Calculated properties

| Formula | Space group | Case | Functional | Remark | Result |
|---|---|---|---|---|---|
| BaAsPN<sub>4</sub> | Cc, #9 | - | PET-MAD-S 1.6 (machine-learned potential) | without LO-TO splitting | highest phonon wavenumber at q = 0 (without LO–TO splitting) 1017 cm^-1 |
| LaSr<sub>4</sub> | R-3m, #166 | - | r²SCAN | - | density of states N(E) averaged over approximately E<sub>F</sub> ± 0.2 eV 1.225 states/eV per atom |
| HfZr<sub>2</sub>SnO<sub>8</sub> | P-42m, #111 | - | r²SCAN | - | electron band mass 1.17 m_0 |
| LaPdMnGe2 | I-4m2 | +1% biaxial strain in the (110) plane | GGA-PBEsol | without LO-TO splitting | highest phonon wavenumber at q = 0 (without LO–TO splitting) 230 cm^-1 |
| Ga<sub>2</sub>FeAsS<sub>3</sub> | Cm, #8 | on the lattice of Ga2AlAsS3 | AM05 | - | net magnetization 0.62 μ_B/atom |
| W<sub>2</sub>RuPt | P4/mmm, #123 | - | PET-MAD-S 1.6 (machine-learned potential) | - | Voigt–Reuss–Hill shear modulus 150.6 GPa; aggregate Young's modulus Y (VRH) 386.3 GPa; single-crystal elastic constant C11 428.3 GPa; single-crystal elastic constant C12 268.2 GPa; single-crystal elastic constant C13 193.0 GPa; single-crystal elastic constant C33 498.1 GPa |
| NiRhF<sub>6</sub> | R-3, #148 | +1.2% biaxial strain in the (0001) plane | PET-OMat-S (machine-learned potential) | without LO-TO splitting | highest phonon wavenumber at q = 0 (without LO–TO splitting) 590 cm^-1 |
| ordered Ge<sub>0.5</sub>Sn<sub>0.5</sub>S<sub>1.5</sub>Te<sub>0.5</sub> | P3m1, #156 | - | HSE06+D3(BJ) | - | average volume per atom 21.7 Å3/atom |